Within HSE06+D3, a two-dimensional crystal of ZrSeHI (parallel bilayer, Se-on-Zr stacking) (remark: doubtful) is found to have an ionization energy of 3.26 eV. A two-dimensional crystal of Ag₂BrI (bilayer, 0° twist, I at the hollow site) was studied in r²SCAN+D3(BJ) (remark: doubtful), where its ionization energy equals 6.34 eV. Within TASK, a two-dimensional crystal of nickel dioxide (NiO₂) (180°-twisted bilayer, O-on-Ni stacking) is found to have an ionization energy of 8.51 eV. Within rev-vdW-DF2, a sheet of Sc2Se3 (two layers, parallel, Se over Sc) is found to have an ionization energy of 6.38 eV. Within mBEEF, a sheet of BSe (two layers, turned 180°, Se over Se) is found to have an ionization energy of 5.97 eV. A two-dimensional crystal of gallium selenide (GaSe) (bilayer, one layer rotated by 180°, Se over deeper-lying Se) was studied in r²SCAN+D3(BJ), where its ionization energy equals 5.64 eV. A two-dimensional crystal of CaMgSbI (parallel bilayer, I-on-Ca stacking) was studied in rVV10, where its ionization energy equals 5.26 eV. A two-dimensional crystal of NbS₂H was studied in HSE03, where its ionization energy equals 7.09 eV.